{"compound": "Cd interstitial in carbon-doped oxide (SiCOH) with CH3:Si = 2:3", "system": "charge state q = +1, lowest-energy site per supercell, averaged over supercells", "method": "DFT (r2SCAN)", "remark": "this method missed its lab check; the glass is a bond-switching model", "shortest Cd–X distance (X = any atom) [Å]": 2.49}